First-principles data

(001)-oriented BaNi₂Si₂ surface (I4/mmm), ISPIN = 1; r2SCAN meta-GGA; surface energy 0.9 J/m2
(0001)-oriented ordered Sn₀.₂₅Ge₀.₇₅O₂ surface (P3₂21); r2SCAN meta-GGA; surface energy 1.1 J/m2